First-principles data

Calculations on V substituting for Nb (site 3 of 3) in HfNb3CN2 (C2) (1 in 15) with optB88-vdW yield a density of states within about 0.4 eV of the Fermi energy of 0.426 states/eV per atom. With DFT-LDA, we obtain for the CrIrGa2 (110) surface (Fm-3m) (4.3 Å film) a magnetization M of 0.98 μB/atom. With SevenNet-0 (machine-learned potential), we obtain for Co-site Ni in CoSi4 (P3121) (1 in 6) a substitutional energy of 0.47 eV. With DFT (PBEsol), we obtain for NbCo4Al (F-43m) a cell length a of 6.556 Å. With r2SCAN+D3(BJ), we obtain for the neutral Mo vacancy (site 1 of 3) in NbMo3S4Se4 (Pmm2) (24-atom cell, from the pure elements) a defect formation enthalpy ΔHf of 6.16 eV. With DFT (PBEsol), we obtain for FeCoNi3 (Cmcm) a bulk elastic modulus of 229 GPa. With r2SCAN+rVV10, we obtain for the TlCdCrCl6 (11-20) surface (P312) (6.5 Å film) a largest single-site spin moment (m_max) of 2.720 Bohr magnetons. Calculations on Ag7AuAl6 (Amm2) with DFT (PBEsol) yield a mean interatomic distance between silver and its 10 nearest neighbouring atoms of 2.791 Å. Calculations on the Ta5Ga3 (100) surface (I4/mcm) (10.2 Å film) with DFT (PBEsol) yield a density of states within about 0.2 eV of the Fermi energy of 0.837 states/eV per atom. Calculations on the neutral Sr vacancy in SrPd4Si (Pmma) (24-atom cell, from the pure elements) with GAM (remark: doubtful: it includes the strain energy of another functional's geometry) yield a defect formation enthalpy ΔHf of 2.45 eV. Calculations on the (100) surface of AgPSe (Pnma) (18.4 Å film) with r2SCAN meta-GGA yield an E_vac − EF of 4.57 eV. With r2SCAN meta-GGA, we obtain for Cd-site Ga (site 5 of 6) in Cd6S4SeTe (P3m1) (1 in 18) (remark: doubtful: two programs disagree under PBEsol) a mean distance between the dopant and its 4 nearest neighbours of 2.359 Å. With rVV10, we obtain for Se-site Bi in PdSiS2Se (C2/m) (1 in 6) a total spin magnetic moment of the cell of 1 Bohr magnetons and a largest single-site spin moment (m_max) of 0.168 Bohr magnetons. Calculations on Ti4SiC2As (P-6m2) with DFT (PBEsol) yield an average volume per atom of 12.8 Å³/atom. With DFT (PBEsol), we obtain for Pb2CGe (R3m) a density of states within about 0.2 eV of the Fermi energy of 0.262 states/eV per atom and a Fermi velocity averaged over the Fermi surface of 5.629 10⁵ m/s. With DD-PBE0, we obtain for Sc-site Pb (site 2 of 5) in YSc5InN7 (R3m) (1 in 15) a computed widest band gap in the vicinity of the Fermi level of 0.668 eV, a computed ε(lowest unoccupied) − ε(highest occupied) of 0.480 eV, a total spin magnetic moment of the cell of 1 Bohr magnetons and a largest single-site spin moment (m_max) of 0.195 Bohr magnetons. With DFT (PBEsol), we obtain for Sr3TaN3 (Cmcm) a computed Eg of 0.84 eV. Calculations on ScRu2Bi (Fm-3m) with PET-MAD-S 1.6 (machine-learned potential) yield an enthalpy of formation of -0.31 eV/atom. With PET-OMat-S (machine-learned potential), we obtain for the Co3PtNi2 (001) surface (I41/amd) (15.8 Å film) a surface energy σ of 2.51 J m⁻². With PET-OMat-S (machine-learned potential), we obtain for V2Ru (P-3m1) an average volume per atom of 13.5 Å³/atom. With HSE06 hybrid DFT, we obtain for the (100) surface of FePd2Ni5 (I4/mmm) (3.6 Å film) a computed Eg of 0.00 eV. Calculations on neutral Sn on the Ni site (site 3 of 4) in La3Ni8Sn (Cm) (36-atom cell) with DFT-LDA yield a density of states within about 0.4 eV of the Fermi energy of 0.741 states/eV per atom. Calculations on SrAl3Si (I4mm) with DFT (PBEsol) yield a density of states within about 0.4 eV of the Fermi energy of 0.414 states/eV per atom. With DFT (PBEsol), we obtain for AuSnInSe3 (Cmcm) (remark: doubtful: the gap is so narrow that the bands may be crossed or inverted) a computed minimum vertical band gap of 0.231 eV.